DFT results

crystal  system  theory  remark  E_TS relative to the gas-phase reactant [eV]
reaction Rh(acac)(cod)* → Rh(cod)* + acac* on Rh(111) precovered with 10.2 H per nm²  1.57 nm² cell, acac: acetylacetonate, cod: 1,5-cyclooctadiene  rev-vdW-DF2  this method missed its lab check on clean surfaces' barriers; any barrier to entering the layer is left out; DFT didn't follow the whole path  -1.97
decomposition of surface-bound MoCl5 to surface-bound MoCl4 and Cl on Mo(110) with 5.3 coadsorbed H atoms per nm²  slab area 1.12 × 10⁻¹⁴ cm² per cell  optB88-vdW//rev-vdW-DF2  the same calculation in rev-vdW-DF2 missed its lab check on clean surfaces' barriers; further bonds break past the saddle; the top lies below the separated reactants or products  -6.27
decomposition of surface-bound CH3CH(CH3)CH3 to surface-bound CH3C(CH3)CH3 and hydrogen adatom on Ru(10-15)  -  RPBE//rev-vdW-DF2  -  0.93
reaction Ir(EtCp)(chd)* → Ir(cyclo[C(CHCH3)CHCHCHCH])(chd)* + H* on Ir(111) precovered with 7.4 O per nm²  1.61 nm² cell, chd: 1,3-cyclohexadiene  optB88-vdW//rev-vdW-DF2  the same calculation in rev-vdW-DF2 missed its lab check on clean surfaces' barriers; the barrier may be too high, as the path starts above the reactants' lowest state; any barrier to entering the layer is left out  -0.26
SiF4* → SiF3* + F* on the Mo/Si-terminated (110) surface of tetragonal MoSi2  -  RPBE//rev-vdW-DF2  DFT didn't follow the whole path  0.95